| formula | system | theory | remark | result |
|---|---|---|---|---|
| Ce-doped t-ZrO2 (P42/nmc) at 6.25% of cation sites, with dopants filling successive neighbouring cation planes perpendicular to the polar-phase c axis | unstrained Zr30Ce2O64 supercell | r2SCAN+rVV10 | - | ⟨Z*⟩ of Ce 5.40 e; ⟨Z*⟩ of Zr 5.48 e; ⟨Z*⟩ of O -2.74 e |
| tetragonal (P42/nmc) HfO2 with Ce on 6.25% of the cation sites | clamped to the polar phase's (001) plane at 0% biaxial strain, in its own lowest orientation, one quasi-random Hf30Ce2O64 cell | r2SCAN+rVV10 | - | ⟨Z*⟩ of Ce 5.35 e; ⟨Z*⟩ of Hf 5.29 e; ⟨Z*⟩ of O -2.65 e |
| Ce-doped tetragonal Hf0.5Zr0.5O2 (P42/nmc) with 6.25% of the cation sites substituted | in-plane lattice fixed to the polar phase's (111) plane at +2% biaxial strain, most stable orientation of this phase, one Hf15Zr15Ce2O64 special quasirandom structure | r2SCAN+rVV10 | the tetragonal cell is distorted, and is tetragonal only on average | ⟨Z*⟩ of Ce 5.42 e; ⟨Z*⟩ of Hf 5.26 e; ⟨Z*⟩ of Zr 5.35 e; ⟨Z*⟩ of O -2.66 e |